First-principles data

Within HSE06, a 2D form of In₃GaSe₃S is found to have an EA of 4.16 eV.